Calculated properties

La-Ni-Mn-Sn compound La<sub>2</sub>Ni<sub>3</sub>MnSn<sub>4</sub> (space group P-4m2) by DFT-HSE06 (remark: not the ground state) => mean atomic volume 21.1 Å^3/atom